Simulation summary

Crystal	Case	Functional	Remark	Energy to split into adsorbed clusters of 3 and 2 atoms [eV]
a 5-atom Mo cluster on bare RuO2(110)	lowest form found, unreacted with the surface	DFT-PBEsol	the same calculation in r2SCAN+rVV10 missed its lab check; a much lower form may have been missed; a larger cell may hold a lower, longer shape; rests on an intact structure that is metastable against reacting with the surface; the slab's magnetism may be an artefact	1.64
a 5-atom Rh cluster on bare wurtzite ZnO(10-10)	lowest form found, unreacted with the surface	DFT-PBEsol	the same calculation in r2SCAN+rVV10 missed its lab check; rests on an intact structure that is metastable against reacting with the surface; the flat form isn't level	3.00
cluster of 5 copper atoms on an octahedrally coordinated (1T) PtSe2 monolayer	lowest-lying isomer found, unreacted with the support	rev-vdW-DF2	the same calculation in r2SCAN+rVV10 missed its lab check; rests on an intact structure that is metastable against reacting with the surface; the flat form isn't level	1.48
molybdenum cluster (n = 5) on a bare TiC(100) substrate	lowest-lying isomer found, unreacted with the support	RPBE	the same calculation in r2SCAN+rVV10 missed its lab check; rests on an intact structure that is metastable against reacting with the surface	2.31
Pd_5/β-Mo2N(001) (bare surface)	lowest-lying isomer found, unreacted with the support	DFT-PBEsol	the same calculation in r2SCAN+rVV10 missed its lab check; rests on an intact structure that is metastable against reacting with the surface	1.68
cluster of 5 Pd atoms on adsorbate-free tetragonal W2N(001) isostructural with β-Mo2N	lowest-lying isomer found, unreacted with the support	r2SCAN+rVV10	this method missed its lab check; rests on an intact structure that is metastable against reacting with the surface; the slab's magnetism may be an artefact; the surface is metastable, as it has a lower form	2.01
Mn_5 cluster on monolayer WS2	lowest-lying isomer found, unreacted with the support	DFT-PBEsol	the same calculation in r2SCAN+rVV10 missed its lab check; rests on an intact structure that is metastable against reacting with the surface	2.05
cluster of 5 tantalum atoms on an octahedrally coordinated (1T) HfS2 monolayer	lowest-lying isomer found, unreacted with the support	r2SCAN+rVV10	this method missed its lab check; a much lower form may have been missed; rests on an intact structure that is metastable against reacting with the surface; the program warned about an electronic state	3.81
5-atom Ru cluster adsorbed on Si(111) whose top Si atoms each carry one CH3	lowest-lying isomer found, unreacted with the support	rev-vdW-DF2	the same calculation in r2SCAN+rVV10 missed its lab check; a much lower form may have been missed; rests on an intact structure that is metastable against reacting with the surface	6.10
Fe_5 cluster on monolayer WSe2	lowest-lying isomer found, unreacted with the support	rev-vdW-DF2	the same calculation in r2SCAN+rVV10 missed its lab check; rests on an intact structure that is metastable against reacting with the surface	2.80